{"compound": "free-standing (110) slab of monoclinic (P21/c) HfO₂ with 8 cation layers", "system": "lattice relaxed parallel to the surface, original as-cut areas, both faces bare", "method": "r2SCAN on r2SCAN+rVV10 geometries", "remark": "not checked against measurements", "surface energy per unit area (mean of both faces) [J m⁻²]": 1.62, "energy difference E − Em (m: bulk monoclinic P21/c phase) [meV per cation]": 479.9, "absolute vacuum-level difference between the two surfaces [eV]": 0.01}
{"compound": "CoSi₂ (1 1 0)", "system": "structure: fluorite (C1), reconstruction: none, vicinal to: (111), terrace termination: full Si-Co-Si layer, edge termination: second lowest in PBEsol energy at mid-range μ, least coordinated atom: Si (CN 3), Si surplus over bulk and terraces: 1 per period", "method": "r2SCAN+rVV10 on rescaled PBEsol geometries", "remark": "not checked against measurements", "surface energy per unit area (chemical potentials midway between the pure elements' limits) [J m⁻²]": 2.81}
{"compound": "a free-standing (-111) film of 5 cation layers cut from monoclinic (P21/c) ZrO2", "system": "1×2 cell, bare", "method": "r2SCAN on r2SCAN+rVV10 geometries", "remark": "not checked against measurements", "surface energy per unit area (mean of both faces) [J m⁻²]": 1.14, "energy difference E − Em (m: bulk monoclinic P21/c phase) [meV per cation]": 315.6, "absolute vacuum-level difference between the two surfaces [eV]": 0.00}
{"compound": "unsupported 8-cation-layer Hf₀.₅Zr₀.₅O₂ (101) slab cleaved from the centrosymmetric orthorhombic Pbcn phase", "system": "clean slab, Hf and Zr on alternating planes, indexed to a 4.9 × 5.7 × 5.2 Å bulk cell", "method": "r2SCAN on r2SCAN+rVV10 geometries", "remark": "not checked against measurements; it may have no barrier to the lower form; only metastable", "surface energy per unit area (mean of both faces) [J m⁻²]": 1.60, "energy difference E − Em (m: bulk monoclinic P21/c phase) [meV per cation]": 618.9, "absolute vacuum-level difference between the two surfaces [eV]": 0.92}
{"compound": "a free-standing (11-20) film of 3 cation layers cut from wurtzite (P63mc) AlN", "system": "bare", "method": "LDA on r2SCAN+rVV10 geometries", "remark": "not checked against measurements", "surface energy per unit area (mean of both faces) [J m⁻²]": 2.67, "ΔE vs. bulk WZ (P63mc) [meV per cation]": 1480.9, "absolute vacuum-level difference between the two surfaces [eV]": 0.00}
{"compound": "a free-standing (112) film of 6 cation layers cut from anatase (I41/amd) TiO2", "system": "in-plane lattice relaxed, with areas as cut, bare", "method": "LDA on r2SCAN+rVV10 geometries", "remark": "not checked against measurements", "surface energy per unit area (mean of both faces) [J m⁻²]": 1.09, "absolute vacuum-level difference between the two surfaces [eV]": 0.00}
{"compound": "PtAl₂ (1 1 1)", "space_group": "Fm-3m", "system": "outer planes as cut: Al/Pt/Al/Al at depths of 0.0/0.9/1.7/3.4 Å", "method": "optB88-vdW//rev-vdW-DF2", "remark": "not checked against measurements", "surface energy per unit area [J m⁻²]": 1.27}
{"compound": "Rh₂Si (0 1 2)", "space_group": "Pnma", "system": "outer planes as cut: Rh/Rh/Rh/Rh at depths of 0.0/0.1/0.7/0.8 Å, axes: 5.5 × 3.9 × 7.4 Å", "method": "rev-vdW-DF2", "remark": "not checked against measurements", "surface energy per unit area (at mid-range chemical potentials) [J m⁻²]": 2.68, "surface energy per unit area (Si-poor limit) [J m⁻²]": 2.55, "surface energy per unit area (Si-rich limit) [J m⁻²]": 2.80}
{"compound": "free-standing (001) nanosheet of β-Ga₂O₃ (C2/m) containing 6 layers of cations", "system": "indexed on a 12.2 × 3.0 × 5.8 Å cell, 2×1 cell, with 1 × (3 O replaced by 2 N) on each face per 37 Å² cell", "method": "one-shot HSE06 on r2SCAN+rVV10 orbitals and geometries", "remark": "not checked against measurements", "surface energy per unit area (mean of both faces, relative to the crystal and free NH3 and H2O at 0 K) [J m⁻²]": 2.64, "energy relative to the bulk β (C2/m) phase and free NH3 and H2O at 0 K [meV per cation]": 512.3, "formation energy from the clean slab per 2 N substituted for 3 O (NH₃ consumed, H₂O released, negative if exothermic) [eV]": 2.784, "shift in bulk-based ionization potential from the bare-slab value (averaged over both surfaces) [eV]": -1.35}
{"compound": "Al₃Sc (1 1 1)", "space_group": "Pm-3m", "method": "optB88-vdW//rev-vdW-DF2", "remark": "not checked against measurements", "surface energy per unit area [J m⁻²]": 1.27}
{"compound": "Cu", "space_group": "Fm-3m", "system": "(501) surface, unreconstructed, vicinal to (100)", "method": "RPBE on rescaled PBEsol geometries", "remark": "not checked against measurements", "surface energy per unit area [J m⁻²]": 1.31, "lab value": "Cu (Fm-3m): mean surface energy = 1.67 J/m² (near melting point)"}
{"compound": "PdAl (2 1 0)", "space_group": "P2₁3", "system": "outer planes as cut: Pd/Al/Al/Pd at depths of 0.0/0.1/0.2/0.3 Å", "method": "RPBE//rev-vdW-DF2", "remark": "not checked against measurements", "surface energy per unit area [J m⁻²]": 1.70}
{"compound": "NiSi (0 0 1)", "space_group": "Pnma", "system": "outer planes as cut: Si/Ni/Ni/Si at depths of 0.0/0.6/1.3/1.9 Å, axes: 5.2 × 3.4 × 5.6 Å", "method": "r2SCAN+rVV10//rev-vdW-DF2", "remark": "not checked against measurements", "surface energy per unit area [J m⁻²]": 2.31}
{"compound": "CuAl", "space_group": "C2/m", "system": "(100) surface, outer planes as cut: Al/Al/Cu/Cu at depths of 0.0/0.3/1.2/1.3 Å, axes: 12.1 × 4.1 × 6.9 Å", "method": "optB88-vdW//rev-vdW-DF2", "remark": "not checked against measurements", "surface energy per unit area (at mid-range chemical potentials) [J m⁻²]": 1.42}
{"compound": "Mo₃Al (1 0 0)", "space_group": "Pm-3n", "system": "outer planes as cut: Mo/AlMo2/Mo/AlMo2 at depths of 0.0/1.2/2.5/3.7 Å", "method": "RPBE//rev-vdW-DF2", "remark": "not checked against measurements", "surface energy per unit area (at mid-range chemical potentials) [J m⁻²]": 2.79}
{"compound": "unsupported 7-cation-layer slab model of the (01-12) surface of α-Al₂O₃ (corundum, R-3c)", "system": "pristine surface, indexed using lattice parameters 4.8, 4.8 and 13.0 Å", "method": "r2SCAN on r2SCAN+rVV10 geometries", "remark": "not checked against measurements", "surface energy per unit area (mean of both faces) [J m⁻²]": 2.35, "energy relative to the bulk α (corundum, R-3c) phase [meV per cation]": 510.3, "absolute vacuum-level difference between the two surfaces [eV]": 1.90}